Simulation summary

## LaMnSnO5 in Pc
r2SCAN+U results
magnetization M: 0.50 μB/atom

## cubic Mn3Ge7 (manganese germanide) in No. 229
r²SCAN results
magnetization M: 0.00 μB/atom

## triclinic FeBSe3 in No. 2
r2SCAN+rVV10 results
magnetization M: 0.00 μB/atom

## tetragonal GeS4 in No. 120
r2SCAN+rVV10 results
magnetization M: 0.00 μB/atom

## monoclinic Ti4BeB2 (titanium beryllium boride) in No. 14
r²SCAN results
magnetization M: 0.00 μB/atom

## triclinic Ti16OsCu5Te2 (titanium osmium copper telluride) in No. 1
HSE06+D3 results
magnetization M: 0.04 μB/atom

## orthorhombic TiMn3RuP4 (titanium manganese ruthenium phosphide) in No. 26
r2SCAN+rVV10 results
remark: the magnetic order is undecided
magnetization M: 0.00 μB/atom

## monoclinic FeTa2Te6 (iron tantalum telluride) in No. 11
r2SCAN+rVV10 results
magnetization M: 0.00 μB/atom